We ran DFT (PBEsol) on the (31-41) twin boundary of hexagonal close-packed Hf (remark: the same calculation in r2SCAN missed its lab check) and found that its interfacial energy of the grain boundary is 0.760 J m-2.